Computed values

* a-InGaZnO₄ (6.9 OH/nm²), band of the N-H stretch of hydrogen-bonded NH bonded to C and Si (one mode per cell) at the reacting site before the step O-SiH2(NHtBu)* + H2O → O-SiH2(OH)* + tBuNH2 (earlier: SiH2(NHtBu)2 binds at O-H and loses NHtBu as tBuNH2), in-plane cell area of 1.2 nm²: GGA-PBEsol (remark: such values missed their lab check in r2SCAN+rVV10; one small patch, and a learned potential made the glass) harmonic vibrational wavenumber ν̃ 3221 1/cm
* β-Si₃N₄(0001) with surface densities of 6.0 nm⁻² for NH₂ and 6.0 nm⁻² for NH, band of the umbrella of CH3 bonded to C (6 modes per cell) at the reacting site after the step N-H* + Mo(NtBu)2(NMe2)2 → N-Mo(NtBu)2(NMe2)* + HNMe2, in-plane cell area of 1.5 nm²: rev-vdW-DF2 (remark: such values missed their lab check in r2SCAN+rVV10; the product may have lower forms) harmonic band position averaged over modes with intensities as weights 1335 1/cm
* Si0.5Ge0.5(100)-(2×1), with one H on each dimer atom, band of the rock of CH3 bonded to N (mixed with the rock of CH3 bonded to C; the higher in wavenumber of 2 such; 3 modes per cell) at the reacting site after the step Si-H* + Hf(NEtMe)4 → Si-Hf(NEtMe)3* + HNEtMe, 1.2 nm² cell: r2SCAN+rVV10 (remark: one random arrangement of the alloy; the product may have lower forms) harmonic band position averaged over modes with intensities as weights 1239 1/cm
* bixbyite indium(III) oxide, pair made of silicon incorporated on the indium sublattice and the oxygen self-interstitial, charge +1, C1 symmetry, local vibrational mode: the 4th highest of 5 found about its light atoms: r²SCAN (remark: its lab check passed, but had no case like this) ω_harm 678 1/cm, harmonic vibrational frequency with silicon-30 substituted for the defect's silicon-28 atom 674 1/cm, ¹⁸O-labelled mode wavenumber in the harmonic approximation (label replacing the ¹⁶O of the defect) 675 1/cm, ¹⁸O-labelled mode wavenumber in the harmonic approximation (label replacing one ¹⁶O at 1.76 Å from the Si of the defect) 667 1/cm